rev-vdW-DF2 predicts that the W(CH3C(CH2)(CH3)N) moiety bound to the (110) face of elemental tungsten has a nearest-neighbour distance from adsorbate W to surface W of 2.49 Å, a shortest N-W distance (adsorbate N, surface W) of 2.08 Å, a W-C bond length of the adsorbed species of 2.15 Å, a d_max(C-C) within the adsorbate of 1.54 Å and a C-N bond length of the adsorbed species of 1.51 Å.